| Crystal | Symmetry | Case | Functional | Remark | Result |
|---|---|---|---|---|---|
| orthorhombic ZrGeO₄ | Cmmm, orthorhombic | (010) surface, slab thickness = 16.9 Å | HSE06@PBE | - | calculated electronic band gap 2.79 eV |
| orthorhombic Re₂MoO₉ | Cmmm, orthorhombic | Br_O center (site 3 of 4), site fraction 1/18 | WC | doubtful: it includes the strain energy of another functional's geometry | ΔE_sub 5.50 eV |
| orthorhombic Zn₃SSe₂ | Cmc2₁, orthorhombic | (100) surface, slab thickness = 11.7 Å | DFT-PBEsol | - | specific surface energy 0.38 J m-2 |
| AuGa2 | - | (111) film, about 14 Å thick, with Sn for the outermost Ga | DFT-PBEsol | doubtful | vacuum work function 4.15 eV |